compound; symmetry; system; theory; remark; result
Tl2S5; C2/m; on the lattice of Tl2Se5; r²SCAN; -; "mean distance to the nearest neighbour 2.426 Å; mean distance from the S site to its first shell of neighbours 2.366 Å"
K2Li2HfS4; C2/m; on the lattice of K2Li2HfSe4; HSE; -; "mean distance to the nearest neighbour 2.637 Å; mean distance from the S site to its first shell of neighbours 2.538 Å"
orthorhombic strontium molybdate(IV); -; [100]–[001] shear strain: +4.5%; r²SCAN; -; "mean distance to the nearest neighbour 2.122 Å; shortest distance from O to its first shell of neighbours 1.950 Å; longest distance from O to its first shell of neighbours 2.030 Å"
lutetium nickelate (LuNiO3); Pnma; [010]–[100] shear strain: +2.25%; r²SCAN; -; "mean distance to the nearest neighbour 1.977 Å; shortest distance from Ni to its first shell of neighbours 1.912 Å; longest distance from Ni to its first shell of neighbours 1.999 Å"
Au5In; P4/mmm; -; r²SCAN; doubtful: two programs disagree under PBEsol; "mean distance to the nearest neighbour 2.840 Å; shortest distance from Au to another atom 2.831 Å"
TiTaCo4Ni2; Pmm2; on the lattice of TiTaCo4Pt2; GGA-PBEsol; -; "mean distance to the nearest neighbour 2.581 Å; mean distance from the Ni site to its 12 nearest neighbours 2.626 Å"
TiV3Co8; P-4m2; with the lattice vectors of TiV3Cr8; r²SCAN; -; "mean distance to the nearest neighbour 2.477 Å; mean distance from the Co site to its 6 nearest neighbours 2.365 Å"
ordered Sc0.25Ga0.75N; P-43m; with the lattice vectors of ScAl3N4; HSE; -; "mean distance to the nearest neighbour 1.935 Å; mean distance from the Ga site to its 4 nearest neighbours 1.923 Å"
MgLa2CrO6; R-3; +1.6% biaxial strain parallel to (0001), zero out-of-plane strain; r²SCAN; -; "mean distance to the nearest neighbour 2.047 Å; shortest distance from O to its first shell of neighbours 1.933 Å; longest distance from O to its first shell of neighbours 2.066 Å"
Cu2SiS4; I-42m; with the lattice vectors of Cu2SiSe4; r²SCAN; -; "mean distance to the nearest neighbour 2.212 Å; mean distance from the S site to its 3 nearest neighbours 2.277 Å"
HfH2S2; C2/m; with the lattice vectors of HfH2Se2; r²SCAN+D3(BJ); -; "mean distance to the nearest neighbour 1.837 Å; mean distance from the S site to its 3 nearest neighbours 2.566 Å"
LaFeO3; R-3c; spins up-up-down-down; GGA-PBEsol; -; mean distance to the nearest neighbour 2.035 Å
rock-salt NaCl; Fm-3m; +2.25% biaxial strain in the (110) plane, other dimensions held; GGA-PBEsol; -; "mean distance to the nearest neighbour 2.837 Å; shortest distance from Na to its first shell of neighbours 2.837 Å; longest distance from Na to its first shell of neighbours 2.868 Å"
AuAg2Sn2; Pmma; with the lattice vectors of AuCo2Sn2; r²SCAN; -; "mean distance to the nearest neighbour 2.630 Å; mean distance from the Ag site to its first shell of neighbours 2.694 Å"
In6P4AsSb; P3m1; -3% biaxial strain parallel to (0001), zero out-of-plane strain; r²SCAN; -; "mean distance to the nearest neighbour 2.553 Å; shortest distance from In to its first shell of neighbours 2.529 Å; longest distance from In to its first shell of neighbours 2.786 Å"
Al3Y3AgCuZn; P-6; with the lattice vectors of Mg3Y3AgCuZn; r²SCAN; -; "mean distance to the nearest neighbour 2.861 Å; mean distance from the Al site to its 12 nearest neighbours 3.126 Å"
Nb3CN2; Immm; [010]–[001] shear strain: +1.5%; r²SCAN; -; "mean distance to the nearest neighbour 2.172 Å; shortest distance from N to its first shell of neighbours 2.211 Å; longest distance from N to its first shell of neighbours 2.286 Å"
FeRh4ZnCd2; P4/mmm; with the lattice vectors of FeRh4ZnIn2; GGA-PBEsol; -; "mean distance to the nearest neighbour 2.666 Å; mean distance from the Cd site to its 8 nearest neighbours 2.671 Å"
FeIr8; I4/mmm; +3% biaxial strain in the (001) plane, other dimensions held; r²SCAN; -; "mean distance to the nearest neighbour 2.742 Å; shortest distance from Ir to its first shell of neighbours 2.741 Å; longest distance from Ir to its first shell of neighbours 2.793 Å"
Cr2Ni2AgAu3; Fmmm; with the lattice vectors of Cr2Pd2AgAu3; r²SCAN; -; "mean distance to the nearest neighbour 2.830 Å; mean distance from the Ni site to its 12 nearest neighbours 2.838 Å"
CuAl8; I4/mmm; +2% biaxial strain parallel to (001), zero out-of-plane strain; r²SCAN; -; "mean distance to the nearest neighbour 2.785 Å; shortest distance from Cu to its first shell of neighbours 2.778 Å; longest distance from Cu to its first shell of neighbours 2.816 Å"
TiSOCl6; P-1; -3% biaxial strain parallel to (001), zero out-of-plane strain; r²SCAN+D3(BJ); -; "mean distance to the nearest neighbour 2.031 Å; shortest distance from S to its first shell of neighbours 1.461 Å; longest distance from S to its first shell of neighbours 1.461 Å"
Fe4PtNi; Cmmm; +1.6% biaxial strain parallel to (001), zero out-of-plane strain; GGA-PBEsol; -; "mean distance to the nearest neighbour 2.537 Å; shortest distance from Ni to its first shell of neighbours 2.537 Å; longest distance from Ni to its first shell of neighbours 2.624 Å"
SrCu2O4; I4_1/a; [110]–[001] shear strain: +3.6%; r²SCAN; -; "mean distance to the nearest neighbour 1.937 Å; shortest distance from Sr to its first shell of neighbours 2.532 Å; longest distance from Sr to its first shell of neighbours 2.621 Å"
HfZr3S3Se5; Cm; +4.5% shear strain between [010] and [100]; HSE06+D3; -; "mean distance to the nearest neighbour 2.595 Å; shortest distance from S to its first shell of neighbours 2.536 Å; longest distance from S to its first shell of neighbours 2.573 Å"
RbSeO2F; P2_1/m; +1.6% biaxial strain parallel to (001), zero out-of-plane strain; HSE; -; "mean distance to the nearest neighbour 1.962 Å; shortest distance from F to its first shell of neighbours 1.862 Å; longest distance from F to its first shell of neighbours 1.862 Å"
NbTiMoCo; P4mm; with the lattice vectors of HfTiMoCo; GGA-PBEsol; -; "mean distance to the nearest neighbour 2.689 Å; mean distance from the Nb site to its 14 nearest neighbours 2.883 Å"
Zr4Pt2NiPd; Pm; +1.6% biaxial strain parallel to (001), zero out-of-plane strain; r²SCAN; -; "mean distance to the nearest neighbour 2.770 Å; shortest distance from Pt to its first shell of neighbours 2.776 Å; longest distance from Pt to its first shell of neighbours 2.981 Å"
V7Ru; I4/mmm; -4.5% uniaxial strain along [001], other dimensions held; r²SCAN; -; "mean distance to the nearest neighbour 2.513 Å; shortest distance from V to its first shell of neighbours 2.503 Å; longest distance from V to its first shell of neighbours 2.977 Å"
TlKIn2O2; Cm; with the lattice vectors of CsKIn2O2; r²SCAN; -; "mean distance to the nearest neighbour 2.428 Å; mean distance from the Tl site to its 3 nearest neighbours 3.245 Å"
TeSeO4; Ima2; -4.5% biaxial strain parallel to (100), zero out-of-plane strain; r²SCAN; -; "mean distance to the nearest neighbour 1.777 Å; shortest distance from Te to its first shell of neighbours 1.913 Å; longest distance from Te to its first shell of neighbours 2.231 Å"
Ta2TiMoSi4; Pmm2; [010] axis strained by +1%, remaining dimensions unchanged; r²SCAN; -; "mean distance to the nearest neighbour 2.603 Å; shortest distance from Mo to its first shell of neighbours 2.567 Å; longest distance from Mo to its first shell of neighbours 2.598 Å"